Sn$_3$S$_2$Se$_4$ in P$\bar{3}$m1, trigonal | r2SCAN+rVV10 | density ρ 5.361 g/cm3 | mean nearest-neighbor separation 2.666 Å | lattice parameter a 3.771 Å | cell length c 18.52 Å | ⟨d⟩ from the Sn site to its 6 NNs 2.666 Å
SbO in P-3m1 | r2SCAN+D3(BJ) | density ρ 6.324 g/cm3 | mean nearest-neighbor separation 2.374 Å | lattice parameter a 3.589 Å | cell length c 19.45 Å | avg. 1NN shell distance (O site) 2.392 Å
Cu$_3$P in Pm$\bar{3}$m, cubic | HSE06 | density ρ 4.304 g/cm3 | mean nearest-neighbor separation 2.203 Å | lattice parameter a 4.406 Å | ⟨d⟩ from the P site to its 6 NNs 2.203 Å; vs measured: Cu3P (P63cm): density = 7.147 g/cm³
MgHfF$_6$ in C2/m, monoclinic | r²SCAN (remark: doubtful: the cell's symmetry or starting geometry may have kept it from a lower structure) | density ρ 4.189 g/cm3 | lattice parameter a 9.734 Å | b-axis lattice constant 5.623 Å | cell length c 5.620 Å
Sr$_2$ZnSbAs in Cmc2$_1$, orthorhombic | r²SCAN | density ρ 4.811 g/cm3 | mean nearest-neighbor separation 2.772 Å | lattice parameter a 4.427 Å | b-axis lattice constant 18.60 Å | cell length c 7.330 Å | ⟨d⟩ from the Sb site to its 2 NNs 2.640 Å
RbBiS$_2$ in R3m, rhombohedral | r²SCAN | density ρ 5.137 g/cm3 | mean nearest-neighbor separation 2.972 Å | lattice parameter a 4.138 Å | cell length c 23.45 Å | ⟨d⟩ from the Rb site to its 6 NNs 3.342 Å
CdCu$_6$Si in P$\bar{6}$m2, hexagonal | r²SCAN | density ρ 8.625 g/cm3 | mean nearest-neighbor separation 2.557 Å | lattice parameter a 5.246 Å | cell length c 4.215 Å | ⟨d⟩ from the Cd site to its 12 NNs 2.630 Å
Li$_3$LaP$_2$ in P$\bar{3}$m1, trigonal | HSE06 | density ρ 3.481 g/cm3 | mean nearest-neighbor separation 2.627 Å | lattice parameter a 4.218 Å | cell length c 6.864 Å | ⟨d⟩ from the P site to its 10 NNs 2.805 Å